Cr₄NbHf (space group F4̄3m, #216) by GGA-PBEsol → density of states within about 0.4 eV of the Fermi level 0.792 states/eV per atom
Ti2CAs (space group R-3m), (11-20) surface, 9.5 Å film by HSE → work function 4.27 eV
TiSi7C8 (space group Cm), neutral C vacancy (site 4 of 8), 32-atom cell by r²SCAN → theoretical widest gap near the Fermi level 1.018 eV, theoretical gap between filled and empty levels 0.000 eV
Mo₂WTaSe₈ (space group Imm2, #44), Sc on the Mo site (Sc_Mo), on 1 of 4 sublattice sites by HSE06+D3(BJ) (remark: doubtful: it includes the strain energy of another functional's geometry) → substitution energy 0.04 eV
double perovskite ReCoBa₂O₆, neutral Co vacancy (V_Co), 40-atom cell, chemical potentials of the pure elements by GGA-PBEsol (remark: not the ground state) → defect formation energy 0.00 eV
PtIr₇ (space group Fm3̄m, #225), neutral Ir vacancy (V_Ir) (next to 10 Ir and 2 Pt), 32-atom host supercell, Ir-rich regime by MS-B86bl (remark: doubtful: it includes the strain energy of another functional's geometry) → defect formation energy 1.65 eV
Ge₅S₂Se₂Te(0 1 0) (space group Cm, #8), d_slab = 3.9 Å by HSE → ionization energy 5.25 eV
Cu₂MoTi₃ (space group P4/mmm, #123) by EAM (force field) (remark: doubtful: it relaxed to a cell whose proportions differ from the given one's by over 8%) → elastic constant C44 82.94 GPa, Poisson's ratio (Hill average) 0.318, longitudinal speed of sound in a polycrystal 5.477 km/s, transverse speed of sound in a polycrystal 2.830 km/s, elastic Debye temperature 379.1 K